formula & space group & system & method & unit-cell parameter a [angstrom] & b-axis length [angstrom] & lattice parameter c [angstrom] & crystal density [g/cm³] & ⟨d_NN⟩ [angstrom] & minimum distance from Ti to its nearest neighbors [angstrom] \\
\hline
TiMoSi₂ & Pmc2₁ & +2.25% isotropic strain within the (100) plane & DFT-PBE & 3.784 & 4.989 & 6.243 & 5.636 & 2.502 & 2.573 \\